Task: estimate the HSE06-D3(BJ)//r2SCAN+rVV10 result for the etch step (*O)3SiF + HCl(g) + NH3(g) → (*O)2SiClF + *OH + NH3(g) (HCl breaking the Si-O back bond, with NH3 as the proton's relay) on (101)-oriented α-cristobalite SiO2 with 4.9 single surface silanol groups per square nanometer (1.63 nm² surface cell) (remark: not checked against measurements; the product is barely a minimum).
Answer: energy change on forming the adsorbed products from the separated reactants 0.15 eV

Q: What does binary-encounter-Bethe (BEB) theory on G0W0 levels//ωB97X-D3(BJ) give for gaseous TiHCl (name: chlorohydridotitanium) (remark: not checked against measurements)?
A: The σ_max (total electron-impact ionization) is 8.48 Å² and the E(σ_max) for electron-impact ionization is 66 eV.

Task: estimate the r2SCAN meta-GGA result for the (101) surface of VAl3 (space group I4/mmm) (D022 structure, 17.0 Å slab, with a stepped cut in a cell of 4.89 × 7.21 Å at 74°, for the Al atom 0.71 Å below the outermost atom) (remark: r2SCAN probably overstates the clean faces' magnetism).
Answer: net Bader charge 0.02 e, minimum Al-Al distance 2.655 angstrom and magnetic moment on the atom 0.04 μ_B

Task: estimate the ωB97M-V/SMD//B3LYP-D4 result for the H3PO4-assisted Ge-Si hydrolysis step in aqueous etching of SiGe (modeled by the GeH(SiH3)(OH)-SiH3 cluster) (3 additional explicit water molecules, 1 M etchant, direct pathway without adduct formation) (remark: this method missed its lab check).
Answer: electronic energy ΔE of the product complex referenced to the free reactants -57.8 kJ mol⁻¹